Computed values

Compound, Space group, Theory, Energy separation between the two highest valence bands [eV]
InAlO3, Pnma, r2SCAN, 0.00
AlAsTe, P2_13, r2SCAN, 0.00
Ca2N4TiZr, P2/m, r2SCAN, 0.01
Sc2O2(SeO3), P21/c, r2SCAN, 0.00